First-principles data

At the r2SCAN level, tetragonal CaP₄Si₂Sr (I4̄, tetragonal) shows a magnitude of e²qQ/h at the Ca site of 3.43 MHz, a maximum calcium nuclear quadrupole resonance (NQR) frequency of 0.735 MHz, a principal EFG component Vzz at the P site of 5.59 ×10²¹ V/m² and a η of the EFG at P of 0.66. According to r2SCAN, orthorhombic Ca₈InMg₂ (Imm2, orthorhombic) has an optical reflectivity R at 450 nm of 62 %, an optical reflectivity R at 550 nm of 61 %, an optical reflectivity R at 633 nm of 65 % and an optical reflectivity R at 650 nm of 66 %. At the r2SCAN level, tetragonal Ni₄TaZn₅ (P4/mmm, tetragonal) shows a (ρλ)_max (worst transport axis) of 19.0 ×10⁻¹⁶ Ω m². According to r2SCAN, tetragonal CrFeTiV (P4mm, tetragonal) has a net magnetization of 0.26 T and a spin polarisation at the Fermi level of -61 %.